DFT results

PBE0-D3(BJ)/SMD//B3LYP-D4 with no outer waters predicts that the aqueous conversion of [Cd(HO2)2(H2O)4] (octahedral, singlet, ligand bound by 2 O, protonated at O ×2) to [Cd(HO2)(H2O2)(OH)(H2O)2] (square pyramidal, singlet, ligand bound by 1 O and 1 OH, protonated at O ×2 and coordinated O) (balanced by liquid water; ligand, in any protonation state: peroxide) (remark: not checked against measurements) has a standard free energy change ΔG° at 25 °C of -12.7 kJ/mol.

r2SCAN-D4//ωB97X-D3(BJ) gives the gas-phase dissociative ionization e⁻ + Zn(tBu) → Zn⁺ + tBu + 2 e⁻ (remark: not checked against measurements) a thermodynamic threshold energy at 0 K of 9.70 eV.

r2SCAN+rVV10 on r2SCAN geometries predicts that an Cu atom inserted into amorphous HfAl2O5 (charge +2, Fermi level at mid-gap, mean over cells' lowest sites) (remark: not checked against measurements; a learned potential made the glass; the glass settled further in some cells) has a dissolution energy relative to bulk Cu of 1.61 eV and a solution energy (atomic Cu reference) of -2.53 eV.

r2SCAN+rVV10//rev-vdW-DF2 gives MoO(NH2)Cl* → MoO(HCl)(NH)* on the Mo/N-terminated β-Mo2N(001) surface (remark: the same calculation in rev-vdW-DF2 missed its lab check) an activation energy from the adsorbed reactant of 3.23 eV.

r2SCAN+rVV10 predicts that C2H4 adsorption complex on hydroxylated wz-ZnO(10-10) (3.0 terminal OH/nm², 3.0 bridging OH/nm², 3.0 H2O/nm²) (coverage 0.75 per nm², intact) (remark: not checked against measurements) has an adsorption energy (negative if bound) of -0.34 eV.

LAK on r2SCAN geometries predicts that an O atom (bonded to 4 Zn; 3.80 Å from the defect) at an O vacancy holding two H (charge 0; as two H on metals; the missing O was bonded to 1 Ga and 2 Zn; nearest metals Zn at 1.8 Å, Zn at 1.9 Å, Ga at 2.4 Å, Zn at 3.3 Å and Ga at 3.3 Å) in amorphous In-Ga-Zn-O (In:Ga:Zn = 1:1:4) (remark: such values missed their lab check; a learned potential made the glass; the sign means little, as η is near 1) has a ¹⁷O quadrupole coupling C_Q (eQV_zz/h) of -2.42 MHz.

ωB97M-V/SMD//B3LYP-D4 with 12 explicit outer waters plus a DLPNO-CCSD(T) correction found without them predicts that the binding of C3H2O4²⁻ to [Al(H2O)6]³⁺ in water to give [Al(C3H2O4)(H2O)4]⁺ and 2 H2O (ligand, in any protonation state: malonate) (remark: the same calculation in ωB97M-V/SMD missed its lab check; the method's mean absolute error on like measurements is 2.3 log units) has a common logarithm of the equilibrium binding constant at 25 °C of 12.3.

HSE gives interstitial F in amorphous InGaZnO4 (cooled at 270 K/ps) (mean over sites, Fermi level at the conduction band minimum, against ½F2) (remark: a learned potential made the glass; not checked against measurements) a charged-state formation energy (q = -1) of -3.29 eV.

PBE0-D3(BJ)/SMD//B3LYP-D4 gives the aqueous-phase reaction of H2O2 with the aluminum silicate model cluster Al(OH)2(H2O)–OSi(OH)3 that breaks the Al–O bond but preserves the O–O bond (3 further explicit waters, etchant at 1 mol/L, a path on which the metal first binds the new group) (remark: this method missed its lab check; the change with temperature is unreliable; the metal has fewer neighbors than in many solids, so may react far more easily than its film; the metal may hold too few waters; ωB97M-V's barriers on metals are below measured ones; forms with a further bridge, which can be much lower, were left out) a decadic logarithm of the Eyring–Polanyi rate per bond in s⁻¹ at 80 °C with etchant at 1 mol dm⁻³ of 3.0.

ωB97X-D3(BJ) gives the gas-phase protolysis TaBr5 + CH3OH → Ta(CH3O)Br4 + HBr a length of the newly formed Ta–O bond in the first product of 1.84 Å, a Mayer bond order of the first product's new tantalum–oxygen bond of 1.27, a q_Hirshfeld(Ta) in product 1 of 0.56 e, a new H–Br bond length in the second product of 1.42 Å and a Mayer bond order of the second product's new hydrogen–bromine bond of 0.99.

RPBE gives an iridium-for-aluminum substitution in L12 scandium trialuminide (Pm-3m, No. 221) (remark: not checked against measurements) an Ω_rel of -4.0 Å³, a biaxial strain coefficient of the defect formation energy ((001) plane, tensile positive), lowest value over all orientations of 8 meV/%, a biaxial strain coefficient of the defect formation energy ((001) plane, tensile positive), highest value over all orientations of 45 meV/%, a minimum ∂E_form/∂ε over orientations, uniaxial tension along [100] with lateral relaxation of 3 meV/% and a strain sensitivity of the defect formation energy under [100] uniaxial tensile stress, signed maximum over orientations of 33 meV/%.

r2SCAN+rVV10//rev-vdW-DF2 gives Al(CH3)3Br on Mo(110) (remark: the same calculation in rev-vdW-DF2 missed its lab check; an adsorbate has partly split; a pose with a barely broken bond is lower; some starts fell apart, so it may be short-lived) an energy of formation from Al(s), HBr(g), CH4(g) and H2(g) of -1.13 eV.